Computed values

Formula; Space group; Functional; Result
Ba3V2S8; R-3m; r2SCAN+rVV10; "electron effective mass for density of states calculations 5.6 mₑ; electron effective density of states (Nc) at room temperature 3.3e+20 per cm³; E_CB2 − E_CB1 0.16 eV; effective mass (holes) 0.74 mₑ; m*_DOS,h 1.6 mₑ; effective valence band density of states (300 K) 5e+19 per cm³"
C13H11BrF3NO4; No. 2; r2SCAN+rVV10; "electron effective mass for density of states calculations 6.6 mₑ; electron effective density of states (Nc) at room temperature 4.3e+20 per cm³; E_CB2 − E_CB1 0.03 eV; effective mass (holes) 6.2 mₑ; m*_DOS,h 6.7 mₑ; effective valence band density of states (300 K) 4.4e+20 per cm³"
CsP5; No. 26; r2SCAN+rVV10; "electron effective mass for density of states calculations 1.3 mₑ; electron effective density of states (Nc) at room temperature 3.6e+19 per cm³; E_CB2 − E_CB1 0.46 eV; effective mass (holes) 3.8 mₑ; m*_DOS,h 11 mₑ; effective valence band density of states (300 K) 8.7e+20 per cm³"
CeTiO3Br; No. 12; r2SCAN+U; "electron effective mass for density of states calculations 9.0 mₑ; electron effective density of states (Nc) at room temperature 6.7e+20 per cm³; E(next same-spin CB) − E(lowest CB) 0.20 eV; separation between the spin-up and spin-down conduction band minima 0.03 eV; m*_DOS,h 29 mₑ; effective valence band density of states (300 K) 3.8e+21 per cm³"
CaLaCoO4; No. 107; r2SCAN+U; "electron effective mass for density of states calculations 2.0 mₑ; electron effective density of states (Nc) at room temperature 6.9e+19 per cm³; E_CB2 − E_CB1 0.66 eV; effective mass (holes) 5.1 mₑ; m*_DOS,h 11 mₑ; effective valence band density of states (300 K) 9.2e+20 per cm³"
K2Be2SnF8; No. 166; DFT (r2SCAN); "electron effective mass for density of states calculations 3.1 mₑ; electron effective density of states (Nc) at room temperature 1.3e+20 per cm³; E_CB2 − E_CB1 0.81 eV; effective mass (holes) 4.9 mₑ; m*_DOS,h 14 mₑ; effective valence band density of states (300 K) 1.3e+21 per cm³"
NdSmO2Se; No. 156; DFT (r2SCAN); "electron effective mass for density of states calculations 0.99 mₑ; electron effective density of states (Nc) at room temperature 2.5e+19 per cm³; E_CB2 − E_CB1 2.04 eV; effective mass (holes) 0.86 mₑ; m*_DOS,h 2.0 mₑ; effective valence band density of states (300 K) 6.9e+19 per cm³"
NaAcCl4; No. 141; r2SCAN+rVV10; "electron effective mass for density of states calculations 1.6 mₑ; electron effective density of states (Nc) at room temperature 5e+19 per cm³; E_CB2 − E_CB1 0.00 eV; effective mass (holes) 1.5 mₑ; m*_DOS,h 1.5 mₑ; effective valence band density of states (300 K) 4.5e+19 per cm³"
Ta2RhIrSn2; No. 6; DFT (r2SCAN); "electron effective mass for density of states calculations 0.71 mₑ; electron effective density of states (Nc) at room temperature 1.5e+19 per cm³; E_CB2 − E_CB1 0.00 eV; effective mass (holes) 0.95 mₑ; m*_DOS,h 1.8 mₑ; effective valence band density of states (300 K) 6.1e+19 per cm³"
Ba2CaUO6; No. 14; DFT (r2SCAN); "electron effective mass for density of states calculations 46 mₑ; electron effective density of states (Nc) at room temperature 8e+21 per cm³; E_CB2 − E_CB1 0.00 eV; effective mass (holes) 3.0 mₑ; m*_DOS,h 8.2 mₑ; effective valence band density of states (300 K) 5.9e+20 per cm³"
KCdAuS2; No. 13; r2SCAN+rVV10; "electron effective mass for density of states calculations 0.70 mₑ; electron effective density of states (Nc) at room temperature 1.5e+19 per cm³; E_CB2 − E_CB1 0.22 eV; effective mass (holes) 1.0 mₑ; m*_DOS,h 1.0 mₑ; effective valence band density of states (300 K) 2.6e+19 per cm³"
NH4FrF2; No. 62; DFT (r2SCAN); "electron effective mass for density of states calculations 0.45 mₑ; electron effective density of states (Nc) at room temperature 7.5e+18 per cm³; E_CB2 − E_CB1 0.87 eV; effective mass (holes) 5.8 mₑ; m*_DOS,h 9.0 mₑ; effective valence band density of states (300 K) 6.7e+20 per cm³"